Simulation summary

1. InBN2 (P3m1, trigonal): PET-OMat-S (machine-learned potential) (remark: doubtful: the cell is unstable against strain in DFT) elastic stiffness coefficient c11 -88.39 GPa, elastic stiffness coefficient c12 413.5 GPa, elastic stiffness coefficient c13 101.7 GPa, elastic stiffness coefficient c33 492.9 GPa, elastic stiffness coefficient c44 42.71 GPa
2. Ag2La2Si3O10 (I4/mmm, tetragonal): MACE-MPA-0 (machine-learned potential) (remark: doubtful: the cell is unstable against strain in DFT) elastic stiffness coefficient c11 273.1 GPa, elastic stiffness coefficient c12 119.8 GPa, elastic stiffness coefficient c13 92.48 GPa, elastic stiffness coefficient c33 175.5 GPa, elastic stiffness coefficient c44 -13.60 GPa
3. Au4Cu2Pd3Sn3 (P3m1, trigonal): MACE-MPA-0 (machine-learned potential) elastic stiffness coefficient c11 75.96 GPa, elastic stiffness coefficient c12 85.42 GPa, elastic stiffness coefficient c13 69.22 GPa, elastic stiffness coefficient c33 113.5 GPa, elastic stiffness coefficient c44 20.52 GPa
4. silver monoiodide (Pm-3m, cubic): PET-OMAD-S (machine-learned potential) (remark: doubtful: the cell is unstable against strain in DFT) elastic stiffness coefficient c11 82.68 GPa, elastic stiffness coefficient c12 21.24 GPa, elastic stiffness coefficient c44 -21.29 GPa
5. Sr3LaSi8 (R32, rhombohedral): SevenNet-0 (machine-learned potential) elastic stiffness coefficient c11 73.24 GPa, elastic stiffness coefficient c12 59.32 GPa, elastic stiffness coefficient c13 48.48 GPa, elastic stiffness coefficient c33 94.01 GPa, elastic stiffness coefficient c44 2.17 GPa
6. MnCoPd3Fe3 (P-4m2, tetragonal): SevenNet-l3i5 (machine-learned potential) elastic stiffness coefficient c11 40.08 GPa, elastic stiffness coefficient c12 117.4 GPa, elastic stiffness coefficient c13 34.77 GPa, elastic stiffness coefficient c33 79.13 GPa, elastic stiffness coefficient c44 20.29 GPa
7. HfNiPb5 (P4/mmm, tetragonal): MACE-MPA-0 (machine-learned potential) elastic stiffness coefficient c11 65.73 GPa, elastic stiffness coefficient c12 72.57 GPa, elastic stiffness coefficient c13 54.85 GPa, elastic stiffness coefficient c33 75.27 GPa, elastic stiffness coefficient c44 -5.59 GPa
8. LiCu (Pm-3m, cubic): MACE-MPA-0 (machine-learned potential) elastic stiffness coefficient c11 36.32 GPa, elastic stiffness coefficient c12 52.76 GPa, elastic stiffness coefficient c44 42.37 GPa
9. ZrSiC2 (R3m): GGA-PBEsol (remark: doubtful: the cell is unstable against strain in DFT) elastic stiffness coefficient c11 283.1 GPa, elastic stiffness coefficient c12 93.63 GPa, elastic stiffness coefficient c13 96.89 GPa, elastic stiffness coefficient c33 362.5 GPa, elastic stiffness coefficient c44 -18.34 GPa
10. Ag2PdH4 (I4/mmm, tetragonal): PET-OMAD-S (machine-learned potential) (remark: doubtful: the cell is unstable against strain in DFT) elastic stiffness coefficient c11 145.2 GPa, elastic stiffness coefficient c12 37.18 GPa, elastic stiffness coefficient c13 72.10 GPa, elastic stiffness coefficient c33 126.2 GPa, elastic stiffness coefficient c44 -7.29 GPa
11. tin(IV) oxide (P4_2/nmc, tetragonal): PET-OMat-S+D3(BJ) (machine-learned potential) (remark: doubtful: the cell is unstable against strain in DFT) elastic stiffness coefficient c11 247.2 GPa, elastic stiffness coefficient c12 238.0 GPa, elastic stiffness coefficient c13 71.31 GPa, elastic stiffness coefficient c33 182.7 GPa, elastic stiffness coefficient c44 -16.10 GPa
12. Cs2LiAlH6 (Fm-3m): SevenNet-l3i5 (machine-learned potential) elastic stiffness coefficient c11 22.28 GPa, elastic stiffness coefficient c12 23.61 GPa, elastic stiffness coefficient c44 25.30 GPa
13. CoIn2 (I4/mmm, tetragonal): SevenNet-0 (machine-learned potential) elastic stiffness coefficient c11 115.4 GPa, elastic stiffness coefficient c12 70.01 GPa, elastic stiffness coefficient c13 55.19 GPa, elastic stiffness coefficient c33 85.08 GPa, elastic stiffness coefficient c44 -12.34 GPa
14. Pt2SiO4 (Fd-3m, cubic): PET-OMat-S (machine-learned potential) elastic stiffness coefficient c11 102.1 GPa, elastic stiffness coefficient c12 201.4 GPa, elastic stiffness coefficient c44 2.78 GPa
15. KRbCu2O3 (R-3m, rhombohedral): MACE-MPA-0 (machine-learned potential) elastic stiffness coefficient c11 79.92 GPa, elastic stiffness coefficient c12 59.09 GPa, elastic stiffness coefficient c13 -11.51 GPa, elastic stiffness coefficient c33 17.37 GPa, elastic stiffness coefficient c44 -0.04 GPa
16. K3NaCuCl6 (R-3m, rhombohedral): PET-OMat-S (machine-learned potential) elastic stiffness coefficient c11 18.14 GPa, elastic stiffness coefficient c12 14.41 GPa, elastic stiffness coefficient c13 6.80 GPa, elastic stiffness coefficient c33 26.08 GPa, elastic stiffness coefficient c44 -1.40 GPa